When C6H12AgN2O8 [P-1] (+1.2% (001) biaxial strain) is calculated with r2SCAN+D3(BJ)-ATM, the density of states within about 0.4 eV of the Fermi level is 0.097 states/eV per atom.
When CrCu2 [I4/mmm] is calculated with HSE06, the formation energy is 0.17 eV per atom.